{"compound": "CsOs2O6", "space_group": "Fd-3m", "method": "DFT (LDA)", "net spin moment [Bohr magnetons per atom]": 0.00}